Task: estimate the r²SCAN result for a neutral copper vacancy (VCu) (site 1 of 2) in YbCu2 (P63/mmc) (simulation box of 36 atoms).
Answer: mean outward shift of the defect site's first shell of neighbours 0.024 Å and largest shift of a host atom 0.035 Å